According to GGA-PBEsol, Cl diffusion along the Σ13 (510)[001] STGB in bcc Mo (remark: the same calculation in r2SCAN missed its lab check) has a segregation energy from its most stable site in bulk Mo (negative if bound) of -2.24 eV.